Q: What does r²SCAN give for a tellurium substitutional on arsenic paired with gallium on the arsenic site (TeAs–GaAs) in zinc-blende gallium arsenide [F-43m] (charge -1, atom: Te with 4 Ga at 2.64 to 2.74 Å, part of the defect)?
A: The Te Bader charge q (ground state) is -0.49 e.